Simulation summary

When oxygen-vacancy–nitrogen complex near the interface of an amorphous HfO₂ film on amorphous Al₂O₃ (at a depth of 0.1 Å in amorphous Al₂O₃ from interface 1) is calculated with TASK (remark: one site in one model; shallow levels aren't counted; the defect moves or rebonds away from this site; includes a wider rearrangement of the stack; its depth differs with its charge), the q(EF = E_VBM), a-HfO₂ is 4 e and the stable charge state at the CBM of amorphous HfO₂ is -1 e.